DFT results

GGA-PBEsol gives NaLiTaNbO6 (R3) (remark: doubtful: it includes the strain energy of another functional's geometry) an enthalpy of mixing ΔH_mix from the R3 end members Li2TaNbO6 and Na2TaNbO6 of 17.60 meV per atom.